DFT results

r²SCAN predicts that V3Mn in R-3m has a mean Bader charge (V) of 0.31 e and a mean Bader charge (Mn) of -0.94 e.

r²SCAN predicts that orthorhombic Co2Hf3 in Immm has a permittivity at 633 nm (ε1) of 0.24 and a permittivity at 633 nm (ε2) of 28.